{"formula": "3C-SiC", "sg": "F-43m", "case": "Fe on Si's site, neutral", "xc": "HSE06 (partly with r2SCAN force constants) + T-matrix", "remark": "not checked against measurements; from a small supercell, whose images affect the defect strongly", "resonance frequency for phonon scattering [THz]": 6.9}